Calculated properties

a free-standing (110) film of 10 cation layers cut from rock salt (Fm-3m) MgO, 2×2 cell, with 1 × (3 O replaced by 2 N) on each face per 50 Å² cell by r2SCAN+rVV10 (remark: not checked against measurements) => mean bond length of N bound to 6 cations (inside the film) 2.11 Å, mean Bader charge of N bound to 6 cations (inside the film) -2.33 e